First-principles data

Task: estimate the RPBE//rev-vdW-DF2 result for SiBr3Cl(ads) → SiBr2Cl(ads) + Br(ads) on Si-terminated C54-phase TiSi2(111) (remark: not checked against measurements).
Answer: reaction energy relative to isolated adsorbed species, without coadsorbate interactions -0.56 eV